{"compound": "α-quartz SiO2", "space_group": "P3_221, No. 154", "system": "P(Si)-H(i) associate, charge -1, spin 1/2, about C1 symmetry, nucleus: Si with 4 O at 1.59 to 1.63 Å, 2.96 Å from the atom with the most spin", "method": "DFT-HSE06", "remark": "this charge is never the stable one; the isotropic part lacks core polarization", "eigenvalue of A(²⁹Si) closest to zero [MHz]": 5.31, "intermediate-magnitude principal value of the ²⁹Si hyperfine tensor [MHz]": 6.48, "silicon-29 hyperfine interaction along the principal axis of strongest coupling [MHz]": 7.07}
{"compound": "β-Si3N4", "space_group": "P6_3/m, No. 176", "system": "P(N) defect, charge -1, spin 1/2, on the N site with 3 Si at a mean 1.74 Å, about C1 symmetry, nucleus: Si with 4 N at 1.72 to 1.80 Å and 1 Si at 2.45 Å, 2.45 Å from the atom with the most spin", "method": "DFT-HSE06", "remark": "this charge is never the stable one; the isotropic part lacks core polarization", "eigenvalue of A(²⁹Si) closest to zero [MHz]": -18.1, "intermediate-magnitude principal value of the ²⁹Si hyperfine tensor [MHz]": -18.3, "silicon-29 hyperfine interaction along the principal axis of strongest coupling [MHz]": -70.3}
{"compound": "Si", "system": "Ru(i) defect, charge -1, spin 1/2, about D2d symmetry, nucleus: Si with 4 Si at 2.36 Å, 6.09 Å from the atom with the most spin, mean of 8 alike", "method": "DFT-HSE06", "remark": "the isotropic part lacks core polarization", "eigenvalue of A(²⁹Si) closest to zero [MHz]": 3.89, "intermediate-magnitude principal value of the ²⁹Si hyperfine tensor [MHz]": 4.57, "silicon-29 hyperfine interaction along the principal axis of strongest coupling [MHz]": 4.67}
{"compound": "4H-SiC", "space_group": "P63mc", "system": "B on C's site, 4H polytype, charge +1, spin 1, on the quasi-cubic site of C, about Cs symmetry, nucleus: Si with 4 C at 1.88 to 1.90 Å, 4.77 Å from the atom with the most spin, mean of 2 alike", "method": "DFT-HSE06", "remark": "the ground state is unsure; the isotropic part lacks core polarization", "eigenvalue of A(²⁹Si) closest to zero [MHz]": 2.33, "intermediate-magnitude principal value of the ²⁹Si hyperfine tensor [MHz]": 7.53, "silicon-29 hyperfine interaction along the principal axis of strongest coupling [MHz]": 7.76}